Calculations on Co1 Pt4 Zn1 (P4/mmm) with r2SCAN meta-GGA (remark: metallic, and in good metals electrons carry most of the heat) yield a bulk over shear modulus of 2.75, a longitudinal sound speed of 4.43 km/s, a transverse sound speed of 2.19 km/s, a mean sound speed of 2.46 km/s, a Debye temperature of 302 K and a minimum lattice thermal conductivity of 0.83 W/(m K).